Calculated properties

formula; space group; case; method; remark; formation energy for EF in the middle of the band gap [eV]
Al4Ba3O9; P-1; Ti_{Al}, site 2i at 0.26 0.72 0.43, in the growth that favours it most; r2SCAN with HSE06 band edges; further charges may be stable; -0.83
Ba4Ga2O7; P21/c; C on O's site, site 2a at 0 0 0, in the growth that favours it most; r2SCAN with HSE06 band edges; -; 2.87
BaTiO3; C2221; interstitial Ba, in the growth that favours it most; r2SCAN with HSE06 band edges; -; 3.86
wadsleyite (dimagnesium silicate); -; Al_{Mg}, site 8g at 0.25 0.63 0.25, in the growth that favours it most; r2SCAN with HSE06 band edges; further charges may be stable; -0.23